Simulation summary

Within r2SCAN molecular dynamics, the recoil ejection of Cl from the surface of non-crystalline HfO₂ bearing 6.7 OH nm⁻², then with Cl in place of OH at 1.7 nm⁻² (Cl atom 2.32 Å below the topmost atom, with 2 Cl-Hf bonds to the surface, 6.859 eV recoil along the outward surface normal, 1.19 nm² cell, 0 K, single trajectory) (remark: a learned potential made the glass) is found to have a gain in potential energy (at 8.74 fs) of 0.45 eV, a gain in potential energy (at 17.74 fs) of 1.17 eV, a gain in potential energy (at 26.74 fs) of 1.81 eV, a gain in potential energy (at 37.24 fs) of 2.44 eV, a gain in potential energy (at 47.74 fs) of 2.97 eV and a gain in potential energy (at 59.74 fs) of 3.47 eV.
An O atom (bonded to 2 Ga and 2 Zn; to 1 Ga and 2 Zn without the defect; 3.80 Å from the defect) at an O vacancy with one H 3.6 Å away (charge -1; as H on metal; the missing O was bonded to 4 Zn; the metals nearest to the vacant site are Zn at 1.6 Å, In at 1.6 Å, Zn at 1.9 Å, Zn at 3.3 Å and Zn at 3.5 Å) in amorphous phase of In-Ga-Zn-O with 1:3:6 cation stoichiometry was studied in DFT (r2SCAN) (remark: such values missed their lab check; a learned potential made the glass; metals trap two of the electrons, and in HSE06 such forms are almost never as stable as charge +1), where its quadrupole coupling C_Q of ¹⁷O equals 1.89 MHz and its field-gradient asymmetry η equals 0.85.
A surface Zn atom (bonded to 2 F and O, and to C of the adsorbate; 1.2 Å below the adsorbate-free surface's top heavy atom) beside reacted AlMe2Cl (split into C2H6Al (on F, O and Zn) and Cl (on Zn)) on wurtzite ZnO(101̄0) face after fluorination to 11.9 F atoms per nm² (θ = 0.75 nm⁻²) was studied in PBEsol ΔSCF on r2SCAN+rVV10 geometries (remark: its lab check passed, but had no case like this; the surface is metastable, as it has a lower form; its calibration, in a metal, may not carry over; other products may be lower), where its core-level Zn 2p3/2 binding energy (from the vacuum level of the adsorbate-free surface, calibrated to one measured line) equals 1028.03 eV.
La_Zr-Va_O in monoclinic ZrO₂ (space group P2₁/c) (lowest formation energy configuration for each q) was studied in hybrid DFT (HSE06) (remark: not checked against measurements), where its lowest principal value of the elastic dipole (positive if it expands the crystal) (charge +1, Fermi level at the valence band top) equals 6.3 eV, its middle principal value of the elastic dipole (positive if it expands the crystal) (charge +1, Fermi level at the valence band top) equals 12.9 eV and its highest principal value of the elastic dipole (positive if it expands the crystal) (charge +1, Fermi level at the valence band top) equals 15.9 eV.
Within optB86b-vdW on r2SCAN geometries, Rh dissolved in intermetallic OsAl (space group Pm3̄m) (Δμ_i ≤ 0 and vacancy E_f ≥ 0 as the only bounds on the rich limits, no limits from other compounds) (remark: the same calculation in r2SCAN missed its lab check; this route is in doubt) is found to have an equilibrium activation energy of diffusion by Al vacancies, from its most stable site (Os-rich) of 8.18 eV and an equilibrium activation energy of diffusion by Al vacancies, from its most stable site (Al-rich) of 10.39 eV.
The band of the C-H stretch of CH bonded to two C and Pt (the higher in wavenumber of 2 such; 3 modes per cell) at the reacting site after the step Pt(MeCp)Me3 → Pt(MeCp)Me2* + Me* on Ru(0001), with a quarter layer of O in hcp hollows (2×2) (1.0 nm² cell) was studied in r2SCAN+rVV10 (remark: such values missed their lab check in r2SCAN+rVV10; the product may have lower forms), where its harmonic wavenumber of the band's lowest mode equals 3207 cm-1 and its harmonic wavenumber of the band's highest mode equals 3235 cm-1.
Within ωB97X-D3(BJ), gaseous Y(NMe2)3⁻ (doublet, anion of: tris(dimethylamido)yttrium) is found to have a Y-N distance (center to ligand) of 2.188 Å and a N-Y-N angle of 107 degrees.
Mg on C's site next to O on C's site in C (space group Fd-3m) (charge +2, spin 1, about C3v symmetry, nucleus: C with 4 C at 1.52 to 1.55 Å, 2.32 Å from the atom with the most spin, mean of 3 alike) was studied in r2SCAN on HSE06 geometries, where its net spin on the atom (in its Voronoi cell) equals 0.038 electrons.